| formula | method | remark | vacuum work function of the electrode cleaved from the insulator [eV] | work of adhesion Wad for rigid separation [J/m2] |
|---|---|---|---|---|
| BiCu/a-ZrO₂ | DFT (r2SCAN) | a learned potential made the glass | 4.14 | 0.228 |
| Ga₃Y/a-HfO₂ | DFT (r2SCAN) | a learned potential made the glass | 3.06 | 1.89 |
| IrZr/a-Al₂O₃ | DFT (r2SCAN) | a learned potential made the glass | 3.33 | 2.97 |
| NbSn on amorphous Al2O3 | DFT (r2SCAN) | a learned potential made the glass | 4.46 | 0.475 |
| SbZr/a-HfO₂ | DFT (r2SCAN) | a learned potential made the glass | 3.67 | 1.55 |
| Ir₃Zr/a-ZrO₂ | DFT (r2SCAN) | a learned potential made the glass | 3.84 | 3.23 |
| W/a-HfO₂ | DFT (r2SCAN) | a learned potential made the glass | 4.31 | 3.08 |
| W/a-ZrO₂ | DFT (r2SCAN) | a learned potential made the glass | 4.29 | 3.15 |
| Mo₃Y/a-ZrO₂ | DFT (r2SCAN) | a learned potential made the glass | 3.19 | 3.64 |
| InTa/a-Al₂O₃ | DFT (r2SCAN) | a learned potential made the glass | 4.17 | 0.541 |
| MoSc/a-HfO₂ | DFT (r2SCAN) | a learned potential made the glass | 3.17 | 3.68 |
| BaCu/a-ZrO₂ | DFT (r2SCAN) | a learned potential made the glass | 2.34 | 2.53 |
| Ta₃Ru/a-ZrO₂ | DFT (r2SCAN) | a learned potential made the glass | 4.04 | 3.41 |
| MoTa/a-ZrO₂ | DFT (r2SCAN) | a learned potential made the glass | 4.08 | 3.24 |
| Lu/a-HfSiO₄ | DFT (r2SCAN) | a learned potential made the glass | 3.00 | 3.65 |
| Ta3Nb on amorphous ZrO2 | DFT (r2SCAN) | a learned potential made the glass | 3.97 | 3.55 |